Simulation summary

compound; space group; system; theory; remark; result
transition state of the gas-phase ligand exchange Mo(CH2CHCH2)Cp(CO)2 + TiCl4 → MoCpCl(CO)2 + Ti(CH2CHCH2)Cl3; -; step 1 of the 2-step singlet mechanism; ωB97X-D3(BJ); -; "Mo-C distance (bond that the reaction breaks) 2.38 Å; Mo-C Mayer bond order (bond that the reaction breaks) 1.13; Ti-Cl distance (bond that the reaction breaks) 2.35 Å; Ti-Cl Mayer bond order (bond that the reaction breaks) 0.76; Mo-Cl distance (bond that the reaction forms) 2.83 Å; Mo-Cl Mayer bond order (bond that the reaction forms) 0.37"
a-Si4O5N2; -; reaction Si-O + HCl → Si-Cl + H-O of one molecule with one Si-O bond, precursor complex at one typical site, r(Si–O) = 1.64 Å, first shell of attacked Si: 3 O + 1 N, of leaving O: 2 Si, θ(Si–O–Si) = 117°; r2SCAN+rVV10; a learned potential made the glass; "distance from the attacked Si to the leaving O 1.64 Å; distance from the attacked Si to the molecule's Cl 4.99 Å; distance from the molecule's Cl to the transferred H 1.28 Å; distance from the leaving O to the transferred H 2.67 Å"
diamond-cubic Ge; Fd-3m; S on Ge's site next to a vacancy of Ge, net spin 1 μB at charge -1 and 0 μB at charge -2; HISS; "from an extrapolated curve; such barriers missed their lab check, and real ones can be far lower"; classical capture barrier from the configuration-coordinate curves (hole capture at charge -2) 1.44 eV
hydroxylated (001) surface of monoclinic HfO2, with 7.6 bridging OH per square nanometre; -; ordered monolayer of the aminosilane C12H29NSi (O-H* + R-SiMe2(NMe2) → O-SiMe2R* + HNMe2, R = octyl), 2.53 molecules/nm², 2 per cell; rev-vdW-DF2; not checked against measurements; "reaction energy per molecule (from the uncoated surface and the gas, negative if favourable) -1.26 eV; reaction energy per area (from the uncoated surface and the gas, negative if favourable) -3.2 eV/nm²"
amorphous In-Ga-Zn oxide (In:Ga:Zn = 10:1:1); -; "O atom (bonded to 2 In and 2 Zn; 2.26 Å from the defect) at an O vacancy (charge +2; the missing O was bonded to 3 In and 1 Zn; nearest metals In at 2.0 Å, Zn at 2.2 Å, In at 2.2 Å, In at 2.9 Å and Zn at 3.1 Å)"; r²SCAN; "not checked against measurements; a learned potential made the glass; includes a lasting rearrangement of the glass; without the cell's charged background, about 0.2 eV higher per unit of positive charge; with the core hole its sign may differ"; "initial-state O 1s binding-energy shift (relative to its element's mean in the defect-free film) 0.48 eV; initial-state O 1s binding-energy shift (relative to the same atom without the defect) 0.30 eV"
B GB diffusion in fcc Rh (along the Σ3(112)[1-10] STGB); -; -; r²SCAN; this method missed its lab check; "activation energy including any defect formation (along [1-10]) 1.05 eV; activation energy including any defect formation (along [11-1]) 2.71 eV; activation energy in the easiest direction minus the bulk's -1.11 eV; activation energy in the easiest direction minus the bulk's, plus the segregation energy -2.19 eV"
H-terminated 4H-SiC(0001) (one H per surface Si); -; "Cl atom (in ClF, which has no bond to the surface; bonded to F) of reacted ClF3 (split into ClF (with no bond to the surface) and 2 × F (on Si)), at a coverage of 1.02/nm²"; PBEsol ΔSCF on r2SCAN+rVV10 geometries; "other products may be lower; less sure, as electrons probably drifted into a level that the hole pulls down; a charge-transfer final state, so the main line may lie higher"; core-level Cl 2p3/2 binding energy (from the vacuum level of the adsorbate-free surface, calibrated to one measured line) 204.82 eV
gas-phase dissociative ionization e⁻ + Cu(nacnac)(PF3) → Cu(PF3)⁺ + nacnac + 2 e⁻; -; nacnac: N,N'-dimethyl-2,4-pentanediiminato; PBE0-D3(BJ)//ωB97X-D3(BJ); not checked against measurements; thermochemical threshold energy at 0 K 10.89 eV
reaction Pt(CH2CHCH2)2* → Pt(CH2CHCH2)* + CH2CHCH2* on Si-terminated PtSi(011) (axes b < a < c) precovered with 3.8 N(CH3)2 per nm²; -; lateral cell area: 1.58 nm²; RPBE//rev-vdW-DF2; it binds differently on the clean surface; energy of the transition state less that on the clean surface, both relative to the gas 3.37 eV
(110) face of bare niobium; -; ordered monolayer of the carboxylic acid C7H6O2 (R-COOH → RCOO* + ½ H2, R = phenyl), 5.21 molecules/nm², 2 per cell; rev-vdW-DF2; "not checked against measurements; a carboxylate has bent over, and binds through its carbon too"; "reaction energy per molecule (from the uncoated surface and the gas, negative if favourable) -3.01 eV; reaction energy per area (from the uncoated surface and the gas, negative if favourable) -15.7 eV/nm²"
SiH(NMe2)3 adsorbed on fluorinated bixbyite In2O3(111), with 3.4 bridging F per nm²; -; coverage 0.56 per nm², intact; r2SCAN+rVV10; "not checked against measurements; at best metastable, as a reacted form is lower in r2SCAN+rVV10; a bond of the surface opens"; adsorption energy (negative if bound) -1.90 eV
RuO2; P42/mnm; rutile-type structure, in tension along [001], other stresses relaxed; r²SCAN; -; "transverse strain (perpendicular to the load and to [100], at 1% tensile strain) -0.3 %; transverse strain (perpendicular to the load and to [100], at 2.5% tensile strain) -0.8 %; transverse strain (perpendicular to the load and to [100], at 5% tensile strain) -1.5 %; transverse strain (perpendicular to the load and to [100], at 7.5% tensile strain) -2.1 %; transverse strain (perpendicular to the load and to [100], at 10% tensile strain) -2.6 %; transverse strain (perpendicular to the load and to [100], at 12.5% tensile strain) -3.1 %"
initially bare InP(110), after adsorbing 5.4 Br per nm²; -; reaction 1/2 Br2(g) → Br(surface), 1.47 nm² cell; r2SCAN+rVV10; "this method missed its lab check on metals; a rebuilt layer, which a real surface needn't reach"; "mean reaction energy (from zero up to this coverage) -1.76 eV; mean reaction energy (from 4.1 per nm² up to this coverage) -1.60 eV"
ZrSiO4; I41/amd; N on O's site next to P on Si's site, charge -2, atom: P with 1 N at 1.57 Å, 2 O at 1.63 Å and 1 Si at 2.30 Å, part of the defect; PBEsol ΔSCF on r2SCAN geometries; such values missed their lab check, which had only other elements; core-level P 2p binding-energy shift (relative to P on Si's site at charge +1) -3.71 eV
P6₃mc phase of ZnO with 1.39% of its zinc atoms replaced by cadmium (5.9×10²⁰ cm⁻³); -; periodic dopants in charge state q = 0, undoped lattice parameters from r2SCAN, w/o SOC; LAK on r2SCAN geometries; not checked against measurements; number of free carriers per dopant in the host's bands 0.00
iridium monosilicide; Pnma; Si-site Cu, Δμ_i ≤ 0 and vacancy E_f ≥ 0 as the only bounds on the rich limits, no limits from other compounds; optB86b-vdW on r2SCAN geometries; not checked against measurements; "solution energy (Ir-rich, Cu from bulk Cu) 1.23 eV; solution energy (Si-rich, Cu from bulk Cu) 2.52 eV"